Computed values

formula	symmetry	system	theory	remark	result
monoclinic HfO2	P21/c	C on O's site next to interstitial H, charge +1, at a 3-fold site of O, C1 symmetry, local vibrational mode: the highest of 3, mainly a stretch of C-H	HSE06 at r2SCAN's lattice	-	harmonic wavenumber 3152 cm-1
a-Ta2O5 with a surface OH coverage of 4.7 per nm²	-	reaction O-H* + Hf(MeCp)2Me2 → O-Hf(MeCp)2Me* + CH4 (Hf(MeCp)2Me2 = dimethylbis(methylcyclopentadienyl)hafnium), surface cell area 1.27 nm²	r2SCAN+rVV10	not checked against measurements; one patch of a glass that a learned potential made; the slab has a lower form	reaction energy (from the separated reactants to the adsorbed products) -3.24 eV; reaction energy (from the separated reactants to the separated products) -2.98 eV; desorption energy of the gaseous product 0.25 eV
ordered Hf0.5Zr0.5O2	Pc	W substitutional on Hf, spin state with total moment 3 μB for defect charge -1 and 2 μB for defect charge -2	DD-r2SCAN	one charge is never the lowest (negative U)	transition level above valence band (-1/-2) 5.52 eV; transition level below conduction band (-1/-2) 0.81 eV
clean (111) surface of copper	-	Cl atom (bonded to Mo, and to 2 Cu of the surface; one of 2 alike) of intact adsorbed MoOCl4, surface concentration Γ = 1.14 nm⁻²	RPBE ΔSCF on r2SCAN+rVV10 geometries	its lab check passed, but had no case like this; at best metastable, as a reacted form is lower	core-level Cl 2p3/2 binding energy (from the Fermi level, calibrated to one measured line) 198.83 eV
W on Ta's site in amorphous Ru37Ta37N26	-	mean over sites	r2SCAN meta-GGA	not checked against measurements; a learned potential made the glass; some hops differ from the host atom's; only 2 sites gave a value; sites were chosen for an easy hop of the host's atom	binding energy to a neighbouring Ta vacancy (positive if they attract) 0.07 eV; activation energy of the vacancy hop relative to Ta's own (barrier difference less binding) 0.10 eV
amorphous indium gallium zinc oxide with an atomic ratio of In:Ga:Zn = 1:3:2	-	O atom (bonded to 1 In and 3 Zn; 3.99 Å from the defect) at interstitial H (charge +1; as a hydroxyl; nearest metals Zn at 2.4 Å, Zn at 2.5 Å, In at 2.6 Å, Zn at 2.7 Å and Zn at 3.0 Å)	LAK on r2SCAN geometries	such values missed their lab check; a learned potential made the glass	quadrupole coupling C_Q of ¹⁷O -2.82 MHz
amorphous indium gallium zinc oxide with an atomic ratio of In:Ga:Zn = 3:1:1	-	In atom (bonded to 5 O at 1.99 to 2.51 Å), quenched, defect-free, sample ID 3	HSE06 on r2SCAN geometries	such values missed their lab check, which had only other elements; a learned potential made the glass	quadrupole coupling C_Q of ¹¹⁵In -421 MHz
polar orthorhombic (Pca21) ZrO2 with uncompensated vacancies on 6.25% of the O sites	-	stress-free, Zr32O60 cell	HSE06 hybrid DFT	not checked against measurements	mean static permittivity (at fixed strain) 24.6; mean optical permittivity 5.47; static permittivity along the long axis a (at fixed strain) 21.5; static permittivity along b (at fixed strain) 26.0; static permittivity along the polar axis c (at fixed strain) 26.4
α-Al2O3	R-3c	Er on Al's site, neutral	r2SCAN meta-GGA	-	displacement of Er from the lattice site 0.28 Å
gas-phase reaction As(hmds)3 → As(hmds)2 + hmds	-	hmds: bis(trimethylsilyl)amido	a collision-limit estimate on r2SCAN-D4//PBE0-D3(BJ)	not checked against measurements	log10 of an upper bound on the high-pressure rate constant in s⁻¹ (200 °C) 1.6; log10 of an upper bound on the high-pressure rate constant in s⁻¹ (300 °C) 5.5; log10 of an upper bound on the high-pressure rate constant in s⁻¹ (400 °C) 8.3
single Ca atom on freestanding pristine monolayer 1H-WSe2	-	-	r2SCAN+rVV10	this method missed its lab check	binding energy (at its deepest site, against the free atom, positive if bound) 0.97 eV; energy relative to the free atom (at the transition state for passing through) 3.44 eV; energy relative to bulk Ca (at its deepest site) 1.27 eV; energy relative to bulk Ca (at the transition state for passing through) 5.67 eV
bare W(110)	-	reaction AlMe2(OiPr) → AlC4H10O* + CH3* (AlMe2(OiPr) = isopropoxodimethylaluminium), 1.13 nm² cell	RPBE//r2SCAN+rVV10	not checked against measurements	reaction energy (from the separated reactants to the adsorbed products, with the surface annealed) -1.36 eV
α-cristobalite SiO2(101) with 4.9 single silanols per nm², after replacing 1.2 OH per nm² by Cl	-	1.63 nm² cell	rev-vdW-DF2//r2SCAN+rVV10	-	shift of the vacuum level from the unmodified surface (against the potential deep in the slab) 0.13 eV
amorphous indium gallium zinc oxide with an atomic ratio of In:Ga:Zn = 5:1:3	-	O atom (bonded to 4 In; 3.55 Å from the defect) at interstitial H (charge +1; as a hydroxyl; nearest metals Zn at 2.3 Å, In at 2.6 Å, In at 2.7 Å, In at 2.8 Å and In at 2.9 Å)	HSE06 on r2SCAN geometries	such values missed their lab check; a learned potential made the glass; the sign means little, as η is near 1	quadrupole coupling C_Q of ¹⁷O 1.94 MHz
Mo	Im-3m	W impurity on the (110) surface, substitutional W on a top-layer Mo site at the step foot of unreconstructed vicinal (5 4 -1), 11.5 Å wide terraces, one W every 8.1 Å along the [1-11] step direction	DFT (PBEsol)	converged only to about 0.04 eV	change in the work function from the clean surface's 0.00 eV
hexagonal GaN (P63mc) with Cd substituting for 6.25% of the Ga atoms (2.7×10²¹ cm⁻³)	-	regularly spaced neutral dopants, constrained to the pristine r2SCAN cell, no SO coupling	LAK on r2SCAN geometries	not checked against measurements; its carriers are neither clearly free nor bound	magnetic moment per dopant 1 μB; magnetic moment on Cd 0.08 μB; magnetic moment on Cd's neighbors 0.68 μB
[Ru(H2O)6]³⁺(aq) + H2PO4⁻(aq) ⇌ [Ru(H2PO4)(H2O)5]²⁺(aq) + H2O	-	ligand, in any protonation state: phosphate	ωB97M-V/SMD//B3LYP-D4 with 12 explicit outer waters	this method missed its lab check; the method's mean absolute error on like measurements is 1.8 log units	log10 of the binding constant at 25 °C 3.1; standard Gibbs energy of reaction at 25 °C -17.4 kJ/mol
pair of neutral N and Mg atoms in vacuum	-	lowest electronic state found, interaction energy divided by the bare nuclear Coulomb repulsion	scalar-relativistic r2SCAN	not checked against measurements	screening function (0.3 Å apart) 0.227; screening function (0.35 Å apart) 0.185; screening function (0.4 Å apart) 0.150; screening function (0.45 Å apart) 0.122; screening function (0.5 Å apart) 0.0993; screening function (0.6 Å apart) 0.0672
the reaction NH* + O* → OH* + N* on Al-terminated Al3Ti(110)	-	-	rev-vdW-DF2	not checked against measurements	reaction energy (each species adsorbed separately) 1.13 eV
an adlayer of PF3 on Ru/Si-terminated CsCl-type RuSi(110)	-	0.97 nm² cell	optB88-vdW//rev-vdW-DF2	not checked against measurements; at best metastable in rev-vdW-DF2; a forced packing, past saturation	mean adsorption energy per adsorbate (negative if bound) (7.2 per nm²) -0.30 eV
amorphous indium gallium zinc oxide with an atomic ratio of In:Ga:Zn = 1:2:1	-	In atom (bonded to 6 O at 2.10 to 2.46 Å), quenched, defect-free, sample ID 4	LAK on r2SCAN geometries	such values missed their lab check, which had only other elements; a learned potential made the glass	quadrupole coupling C_Q of ¹¹⁵In -216 MHz
gaseous SbMe2(iPr)	-	name: isopropyldimethylantimony	ωB97X-D3(BJ)	-	Hirshfeld charge on the Sb atom 0.26 e; Hirshfeld charge on each methyl ligand -0.09 e; Hirshfeld charge on the isopropyl ligand -0.07 e
otherwise clean GaAs(001)-β2(2×4) surface	-	reaction AsH3(g) + CH3* → AsH2* + CH4(g) (exchange with a surface group; the molecule's H atom bonds to the surface group's C atom, and the rest of the molecule stays on the surface) at a surface Ga atom at the trench's edge, H bonded to a neighbouring As, A = 2.55 nm² per cell	transition-state theory on HSE06-D3(BJ)//r2SCAN+rVV10	not checked against measurements	log10 of the rate of crossing the barrier in s⁻¹ (from the gas at 1 Torr, per free site, 400 °C) -2.5; log10 of the rate of crossing the barrier in s⁻¹ (from the gas at 1 Torr, per free site, 550 °C) -1.6; log10 of the rate of crossing the barrier in s⁻¹ (from the gas at 1 Torr, per free site, 700 °C) -0.9; log10 of the rate constant of crossing the barrier in s⁻¹ (from the adsorbed state, 400 °C) 1.8; log10 of the rate constant of crossing the barrier in s⁻¹ (from the adsorbed state, 550 °C) 3.6; log10 of the rate constant of crossing the barrier in s⁻¹ (from the adsorbed state, 700 °C) 4.9
a 3-layer stack of MoSe2 in AbA CaC AcA stacking	-	sites lettered from the bottom, anions in capitals	rev-vdW-DF2	not checked against measurements	spacing between the facing atomic planes of layers 1 and 2 (from the bottom) 3.158 Å; spacing between the facing atomic planes of layers 2 and 3 (from the bottom) 3.166 Å
bare (001) face of silicon in its (2×1) phase	-	reaction NH3(g) → NH2* + H* (dissociative adsorption) at facing atoms of two dimer rows (bare Si and bare Si), cell area 2.36 nm²	r2SCAN+rVV10	-	change in the cell's outward dipole (at the transition state, from the surface before the step) 0.37 e Å; Hirshfeld charge of the reacting N atom (at the transition state) -0.19 e; Hirshfeld charge of the reacting H atom (at the transition state) 0.02 e
N on O's site with added F near the interface of amorphous SiO2 on amorphous InGaZnO4 (model 2)	-	1.5 Å into the amorphous InGaZnO4 from interface 1	TASK	one site in one model; a metastable level in HSE06; the glass itself may hold the carrier; includes a wider rearrangement of the stack; the same calculation in HSE06 missed its lab check	transition level above valence band of amorphous InGaZnO4 (+2/+1) 1.90 eV; transition level above valence band of amorphous InGaZnO4 (+1/0) 0.16 eV
interstitial O2 molecule in a-InZnO with In:Zn = 1:1	-	average over void-adjacent sites, E_F = E_C, referenced to gas-phase O2	HISS	a learned potential made the glass; not checked against measurements, and a related check on crystals missed; without dispersion	formation energy (charge 0) 1.61 eV; formation energy (charge -1) 0.46 eV; formation energy (charge -2) -0.28 eV
one Zn atom on suspended single-layer 1H-NbS2 with two vertically aligned S vacancies, one per face	-	-	RPBE on rev-vdW-DF2 geometries	the same calculation in r2SCAN+rVV10 missed its lab check	binding energy (at its deepest site, against the free atom, positive if bound) 1.08 eV; energy relative to the free atom (at the transition state for passing through) 0.95 eV; energy relative to an adatom on the pristine sheet (at its deepest site) -0.47 eV; energy relative to an adatom on the pristine sheet (at the transition state for passing through) 1.57 eV
metathesis reaction AlF3 + SiCl4 → AlClF2 + SiCl3F in the gas phase	-	-	CCSD(T)//ωB97X-D3(BJ)	not checked against measurements	activation enthalpy at 298 K (from separated reactants, singlet path) 13.6 kJ/mol
α-GaN	-	F substitutional on N adjacent to a Ga monovacancy, charge +2, spin 3/2, about Cs symmetry, nucleus: Ga with 4 N at 1.93 to 1.94 Å, 1.93 Å from the atom with the most spin	HSE06 hybrid DFT	a state with opposed spins is lower; the ground state is unsure; the isotropic part lacks core polarization	isotropic ⁶⁹Ga hyperfine coupling a -35.6 MHz; axial ⁶⁹Ga hyperfine coupling b (A∥ = a + 2b) -0.30 MHz
interstitial H near the interfaces of HfO2 over SiO2 on Si(110)	-	2.7 Å into the amorphous SiO2 from interface 4, the lower (110) face of Si against SiO2, bonded to 1 O at charge +1, bonded to 1 H at charge -1	HSE06 hybrid DFT	one site in one model; the defect moves or rebonds away from this site	net spin moment (charge state -1) 0.00 μB; length of the H atom's shortest bond, to H (charge state -1) 0.746 Å; intrinsic atomic orbital (IAO) charge of the H atom (charge state -1) -0.01 e
silicon in place of an tantalum atom in amorphous Ta4N	-	averaged over sites	PBEsol on r2SCAN geometries	not checked against measurements; a learned potential made the glass	substitution energy (against bulk Si and bulk Ta) -0.01 eV